1. amorphous SiO2 surface with 1.4 free OH/nm², etch step (*O)SiF3 + H2O(g) → *OH + SiF3(OH)(g) (H2O breaking the last Si-O back bond; once the site has reacted with 2 HF), at the Si that starts bonded to F at 1.56, F at 1.57, F at 1.58 and O at 1.59 Å, whose 1.59 Å bond breaks, 1.45 nm² cell: r2SCAN+rVV10 (remark: one patch of a glass that a learned potential made; one site of one small amorphous model; the surface is metastable, as it has a lower form) change in zero-point energy from the adsorbed reactant to the transition state -0.10 eV, transition-state ZPVE relative to that of the separated reactants 0.00 eV, ZPE correction to the reactant adsorption energy 0.1 eV, zero-point energy correction to the reaction energy from separated reactants to separated products 0.04 eV